Computed values

Crystal & Space group & Functional & Remark & Average volume per atom [Å3/atom] \\
\hline
Po$_{3}$Ra$_{2}$Sr & P$\bar{3}$m1 & r²SCAN & - & 47 \\
Ti$_{5}$Pd intermetallic & Cmmm & GGA-PBEsol & - & 16 \\
KAlSeS & C2 & HSE & - & 29 \\
La$_{2}$Pd$_{6}$SnGe (lanthanum palladium tin germanide) & C2/m & SOGGA & doubtful: it relaxed to a cell whose proportions differ from the given one's by over 8% & 19 \\